gas-phase dissociative electron attachment e⁻ + HNEtMe → CH2NHMe⁻ + CH3, parent molecule: ethylmethylamine by CCSD(T)//ωB97X-D3(BJ) (remark: not checked against measurements) → thermochemical threshold at 0 K 3.88 eV
gas-phase ion-pair formation e⁻ + P(tBu)Cl2 → P(tBu)Cl⁺ + Cl⁻ + e⁻ by ωB97M-V//ωB97X-D3(BJ) (remark: not checked against measurements) → thermochemical threshold at 0 K 7.64 eV
gas-phase ion-pair formation e⁻ + In(vinyl)3 → In(vinyl)2⁺ + C2H3⁻ + e⁻ by ωB97M-V//ωB97X-D3(BJ) (remark: not checked against measurements) → thermochemical threshold at 0 K 8.36 eV
fragmentation of a free FeS molecule into the Fe⁻ anion and atomic sulfur upon electron capture by PBE0-D3(BJ)//ωB97X-D3(BJ) (remark: not checked against measurements) → thermochemical threshold at 0 K 3.15 eV
loss of I⁻ from SnH₃I on gas-phase electron attachment to leave neutral SnH₃ by PBE0-D3(BJ)//ωB97X-D3(BJ) (remark: not checked against measurements) → thermochemical threshold at 0 K -0.19 eV
gas-phase electron-impact dissociative ionization MoOClI + e⁻ → I⁺ + MoOCl + 2e⁻ by CCSD(T)//ωB97X-D3(BJ) (remark: not checked against measurements; some of this molecule's thresholds have a large triples correction; includes a large, rough spin-orbit shift) → thermochemical threshold at 0 K 13.28 eV
gas-phase electron-impact dissociative ionization ZnH(NH₂) + e⁻ → H⁺ + Zn(NH₂) + 2e⁻ by PBE0-D3(BJ)//ωB97X-D3(BJ) (remark: not checked against measurements) → thermochemical threshold at 0 K 16.97 eV
gas-phase dissociative electron attachment e⁻ + ZrMeCl2 → ZrCl2 + CH3⁻ by r²SCAN-D4//ωB97X-D3(BJ) (remark: not checked against measurements) → thermochemical threshold at 0 K 3.11 eV